First-principles data

Task: estimate the RPBE//rev-vdW-DF2 result for the reaction of adsorbed cyclo[C(CHC)CCHCHCH] with adsorbed O to adsorbed cyclo[C(CHC)CCCHCH] and OH on Rh(211).
Answer: activation barrier with respect to the separately adsorbed reactants 1.75 eV

Q: What does r2SCAN+rVV10//rev-vdW-DF2 give for *CH₃C(C)C(C)CH₂ + *O → *CH₃C(C)C(C)CH + *OH on Ru(101̄1) (remark: the same calculation in rev-vdW-DF2 missed its lab check)?
A: The activation barrier with respect to the separately adsorbed reactants is 1.84 eV.